{"compound": "TlCeSe2", "space_group": "R-3m", "method": "r2SCAN+rVV10", "electron mass (in the ab plane) [m_e]": 8.1, "electron mass (along c) [m_e]": 23}
{"compound": "hexagonal Hf6NiAl2", "space_group": "#189", "method": "r²SCAN", "field gradient Vzz (Ni) [×10²¹ V/m²]": 8.95, "field gradient's asymmetry (Ni)": 0.00, "quadrupole coupling size (Ni) [MHz]": 35.0, "highest NQR line (Ni) [MHz]": 17.5, "field gradient Vzz (Al) [×10²¹ V/m²]": 3.11, "field gradient's asymmetry (Al)": 0.00}
{"compound": "tetragonal La5InTe8", "space_group": "#82", "method": "r2SCAN+rVV10", "elastic constant (C11) [GPa]": 96.8, "elastic constant (C12) [GPa]": 24.1, "elastic constant (C13) [GPa]": 27.0, "elastic constant (C33) [GPa]": 102, "elastic constant (C44) [GPa]": 22.2, "elastic constant (C66) [GPa]": 18.7}
{"compound": "hexagonal Ti4CuAlC2", "space_group": "#187", "method": "r²SCAN", "absorption of a small sphere in water (400 to 700 nm) [μm²/μm³]": 13, "absorption of a small sphere in water (700 to 1350 nm) [μm²/μm³]": 6.9}
{"compound": "BaNi2Cu", "space_group": "R-3m", "method": "r²SCAN", "plasma frequency [eV]": 4.36, "rms Fermi velocity [×10⁵ m/s]": 4.99, "resistivity times mean free path [×10⁻¹⁶ Ω m²]": 13.5, "lowest plasma frequency [eV]": 2.04, "highest plasma frequency [eV]": 5.14, "resistivity times mean free path along best axis [×10⁻¹⁶ Ω m²]": 9.71}
{"compound": "monoclinic ZrV2F8", "space_group": "#12", "method": "r2SCAN+U shifted to the HSE06 gap", "onset of direct absorption at 1 per μm [eV]": 3.37, "calculated onset above band gap [eV]": 0.38, "onset of direct absorption at 10 per μm [eV]": 3.41, "direct absorption at 589 nm [per μm]": 0.00, "efficiency of an ideal solar cell 0.5 μm thick by direct absorption [%]": 1.8}
{"compound": "monoclinic CuV(PO4)2", "space_group": "#11", "method": "r2SCAN shifted to the HSE06 gap", "refractive index at 589 nm (along a)": 1.95, "refractive index at 589 nm (along c)": 2.01, "refractive index at 589 nm (along b)": 2.14}
{"compound": "monoclinic Ca8RhAg2", "space_group": "#12", "method": "r²SCAN", "states at the Fermi level [per eV per atom]": 0.86}
{"compound": "orthorhombic RbAgMgSe2", "space_group": "#67", "method": "r2SCAN+rVV10", "distance to the next valence band [eV]": 0.50}
{"compound": "monoclinic SrCaCo", "space_group": "#12", "method": "r2SCAN+rVV10", "electrons per atom (filled shells, Co 3d)": 8.0, "band centre from the Fermi level (filled shells, Co 3d) [eV]": -2.14}
{"compound": "Sc2Au6In", "space_group": "C2/m", "method": "r²SCAN", "calculated band gap with spin-orbit coupling [eV]": 0.00}
{"compound": "monoclinic MgPdCu", "space_group": "#8", "method": "r²SCAN", "permittivity at 633 nm (ε1)": -9.1, "permittivity at 633 nm (ε2)": 13}